First-principles data

r2SCAN+rVV10//rev-vdW-DF2 gives the elementary step SiCl3* → SiCl2* + Cl* on the Si-terminated (210) surface of TiSi (cell with b < c < a) (remark: the same calculation in rev-vdW-DF2 missed its lab check) an intrinsic activation energy of the surface step, from the adsorbed reactant of 0.17 eV. ωB97M-V/SMD//B3LYP-D4 predicts that the first intermediate in the aqueous cleavage of the Si-O bond of Si(OH)F2-OSi(OH)3 (a cluster model of SiO2) by water (3 further explicit waters, in pure water, associative path; at this point: adduct) has a Wiberg bond order between the central Si and the leaving O of 0.70, an IAO partial charge of the central Si of 1.99 e and an IAO charge on the leaving O of -1.03 e. r2SCAN+rVV10 predicts that the band of the antisymmetric Si-O stretch of O bonded to C and Si (mixed with the skeletal bend at Si bonded to C and three O; one mode per cell) at the reacting site after the step O-H* + SiPh(OMe)3 → O-SiPh(OMe)2* + MeOH on a-SiO2 surface at a coverage of 4.1 OH/nm² (computational cell 1.5 nm² in area) (remark: not checked against measurements; one small patch, and a learned potential made the glass; the product may have lower forms) has a surface-normal component of the infrared intensity per cell of 30 km/mol. r2SCAN on r2SCAN+rVV10 geometries predicts that a C atom (bonded to 3 H and Al, and to Ru of the surface; C-Al 2.01 Å, C-surface Ru 2.54 Å; one of 2 alike) of intact adsorbed AlMe3 on bare Ru(0001) (coverage 0.99 per nm²) (remark: at best metastable, as a reacted form is lower) has a C Bader charge (ground state) of -0.70 e, a C Bader charge (core-hole state, incl. hole charge) of -1.36 e and an adsorbate's uptake of Bader electrons in response to core ionisation (overstates the charge transfer) of 0.52. r2SCAN+rVV10 gives OH adsorbed at the bare (0001) face of α-Al2O3 (adsorbed without dissociation, 0.73/nm²) a shortest O_ads–Al_surf bond distance of 1.73 Å and a maximum change in O–H bond length upon adsorption of -0.015 Å. r2SCAN+rVV10 gives the reaction Hthd → thd* + H* (by O-H scission; Hthd = 2,2,6,6-tetramethyl-3,5-heptanedione (enol)) on amorphous HfO2 with 6.7×10¹⁴ OH/cm² (2.39 nm² of surface per supercell) (remark: this method missed its lab check on barriers; a lower path may exist; an unconfirmed saddle; one patch of a glass that a learned potential made; other bonds change too) a barrier height measured from the adsorbed state of 0.00 eV and a transition-state energy relative to the separated reactants of -1.70 eV. DD-RSH-CAM predicts that the Hf_W defect in WO3 (space group P21/c) (remark: this charge state isn't settled) has a shortest Hf–O separation, defect charge +2 of 1.90 Å, a displacement of Hf from the lattice site in charge state +2 of 0.64 Å, a shortest Hf–O separation, defect charge +1 of 1.91 Å, a displacement of Hf from the lattice site in charge state +1 of 0.46 Å, a shortest Hf–O separation, defect charge -2 of 1.93 Å and a displacement of Hf from the lattice site in charge state -2 of 0.08 Å. HSE06-D3(BJ)//r2SCAN+rVV10 predicts that the reaction H* + Cl* → HCl(g) (recombinative desorption) at neighbouring atoms of two dimers in one row (Ge-H and Sn-Cl) on otherwise clean Ge(001)-2×1 (2.56 nm² cell) (remark: r2SCAN+rVV10 missed its lab check on barriers; the saddle may be that of another motion) has an activation barrier of 1.31 eV, a reverse activation barrier measured from the adsorbed final state of 0.09 eV and an effective energy barrier including the desorption step (largest climb from any state to any later state) of 1.58 eV.